First-principles data

When the tetragonal Na3PaF8(001)/orthorhombic MoO3(100) interface is calculated with r²SCAN+rVV10 with HSE06 band edges, the valence band offset Ev(film) − Ev(substrate) is 1.87 eV and the conduction band offset Ec(film) − Ec(substrate) is 4.98 eV.
When the Mo(110)/W-ended WC(0001) interface is calculated with r²SCAN+rVV10, the ideal work of separation is 6.15 J/m2, the W_adh (upper limit 2 × metal surface energy) is 6.15 J/m2, the wetting angle θ is 35 ° and the separation between the metal and substrate slabs is 2.33 Å.
When YPt2 on GaP(110) is calculated with r2SCAN, the interfacial energy γ is 0.53 J/m2.
When Fm-3m CaF2(111) on C2/c Bi2Se3O10(110) is calculated with r²SCAN+rVV10 with HSE06 band edges, the valence band offset Ev(film) − Ev(substrate) is -1.78 eV.
We ran r²SCAN+rVV10 with HSE06 band edges on Ni(001) on TiO2-ended SrTiO3(001) (cubic perovskite structure) and found that its electron Schottky barrier is 0.35 eV.
When a Hf2Pd/4H-SiC(0001) Schottky junction is calculated with r²SCAN with HSE06 band edges (remark: this method failed its lab check), the electron Schottky barrier is 0.89 eV and the hole Schottky barrier is 2.25 eV.
We ran r2SCAN on NiSi on Si(001), with segregated C and found that its interfacial energy γ is 1.44 J/m2.
When a cubic PrHg(100)/cubic NiO(100) stack is calculated with r²SCAN+rVV10, the minimum distance across the interface d_min is 2.34 Å and the interface dipole Δ is -0.60 eV.
We ran a dielectric-dependent hybrid + SOC on the CaTi0.25Hf0.75O3/KNbO3 interface, pseudomorphic on CaTi0.25Hf0.75O3(001) (remark: this method failed a lab check: barrier for electrons) and found that its conduction band offset Ec(second layer) − Ec(first layer) is -1.812 eV.
We ran r²SCAN+rVV10 on the TiAl(101)/diamond-structured C(111) interface (remark: this method failed its lab check) and found that its ideal work of separation is 2.18 J/m2, its W_adh (upper limit 2 × metal surface energy) is 2.18 J/m2 and its wetting angle θ is 86 °.
We ran r²SCAN+rVV10 on a cubic Co2FeSi(100)/tetragonal Cu2HgGeS4(001) stack and found that its minimum distance across the interface d_min is 2.22 Å and its interface dipole Δ is -0.06 eV.
We ran r²SCAN+rVV10 on the Sr(111)/baddeleyite-structured ZrO2(−111) interface (remark: this method failed its lab check) and found that its ideal work of separation is 1.06 J/m2, its W_adh (upper limit 2 × metal surface energy) is 0.86 J/m2 and its wetting angle θ is 0 °.
When a cubic Ca3BiN(110)/orthorhombic PbZrO3(100) stack is calculated with r²SCAN+rVV10, the ideal work of separation is 2.09 J/m2, the minimum distance across the interface d_min is 2.10 Å and the interface dipole Δ is -1.27 eV.
We ran dielectric-dependent PBE0 on the GaN–Hf0.2Sn0.8O2 interface (remark: a learned potential made the glass) and found that its theoretical electronic band gap of the insulating layer is 3.603 eV.
We ran r²SCAN+rVV10 on a monoclinic TaSb2(001)/orthorhombic NiGe(011) stack and found that its ideal work of separation is 2.64 J/m2, its minimum distance across the interface d_min is 2.54 Å and its contact potential difference Φ(film) − Φ(substrate) is -1.08 eV.
We ran r²SCAN+rVV10 with HSE06 band edges on the monoclinic As2S3(010)/cubic Cu2O(110) interface and found that its valence band offset Ev(film) − Ev(substrate) is -1.28 eV and its conduction band offset Ec(film) − Ec(substrate) is -0.53 eV.
We ran r²SCAN+rVV10 with HSE06 band edges on the monoclinic ZnSiO3(110)/tetragonal Sr2TiO4(110) interface and found that its valence band offset Ev(film) − Ev(substrate) is -0.97 eV and its conduction band offset Ec(film) − Ec(substrate) is 1.04 eV.
When a cubic GaP(110)/tetragonal AgGaS2(110) stack is calculated with r²SCAN+rVV10, the work of separation W_sep is 0.81 J/m2, the closest atomic contact across the interface is 2.19 Å and the interface dipole Δ is -0.18 eV.
We ran r²SCAN+rVV10 with HSE06 band edges on the rhombohedral RbErS2(0001)/rhombohedral Bi2Se3(0001) interface (remark: 4f levels left out) and found that its valence band offset Ev(film) − Ev(substrate) is 0.89 eV.
We ran r²SCAN+rVV10 on the Pt3Sn(111)/zinc blende-structured BN(110) interface and found that its separation between the metal and substrate slabs is 2.03 Å.
We ran r2SCAN on a RhSi/InAs(001) Schottky junction and found that its interfacial energy γ is 1.37 J/m2.
We ran r²SCAN+rVV10 with HSE06 band edges on the hexagonal WS2(0001)/trigonal BaMg2As2(10-11) interface and found that its valence band offset Ev(film) − Ev(substrate) is -0.98 eV and its conduction band offset Ec(film) − Ec(substrate) is -1.05 eV.
We ran r²SCAN+rVV10 on a hexagonal ZrB2(10-11)/cubic ZrOS(110) stack (remark: this method failed a lab check: work of separation) and found that its ideal work of separation is 1.70 J/m2.
When hexagonal BaAg5(0001) on rhombohedral B(10-11) is calculated with r²SCAN+rVV10 with HSE06 band edges (remark: this method failed a lab check: a barrier's change between two metals on one substrate), the electron Schottky barrier is 1.71 eV and the hole Schottky barrier is 0.35 eV.